DFT results

r2SCAN run on zinc-blende Si₀.₅Ge₀.₅ finished: Debye temperature from elastic constants = 478.1 K
PET-OMAD-S (machine-learned potential) run on cubic La₄P₃N (Pm3̄m) finished: Debye temperature from elastic constants = 263.4 K
PBE run on monoclinic ordered Hf₀.₅Ti₀.₅MoC₂ (C2/m) finished: Debye temperature from elastic constants = 682.6 K
AM05 run on AlInN2 (P-4m2) finished: Debye temperature from elastic constants = 538.4 K
SevenNet-0 (machine-learned potential) run on monoclinic Sc₂GaSbSeTe₅ (Pm) finished: Debye temperature from elastic constants = 113.5 K
PBEsol run on tetragonal GaScP₂O₈ (P4̄) finished: Debye temperature from elastic constants = 285.8 K
PBEsol run on Hf4NbC3N2 (Imm2) finished: Debye temperature from elastic constants = 581.2 K
GFN1-xTB (tight binding) run on SiGe3 (P-4m2) finished: Debye temperature from elastic constants = 333.4 K
PBEsol run on tetragonal yttrium scandium indium nitride YScInN₃ (I4mm) finished: Debye temperature from elastic constants = 592.3 K
PBE run on monoclinic ordered Sn₀.₅Si₀.₃₇₅Ge₀.₁₂₅ (Cm) (remark: doubtful) finished: Debye temperature from elastic constants = 291.1 K
PBEsol run on orthorhombic ordered W₀.₅Mo₀.₅Si₂ (Cmmm) finished: Debye temperature from elastic constants = 676.6 K
MEAM (force field) run on cubic Cu-Ni compound CuNi₃ (Pm3̄m) finished: Debye temperature from elastic constants = 450.9 K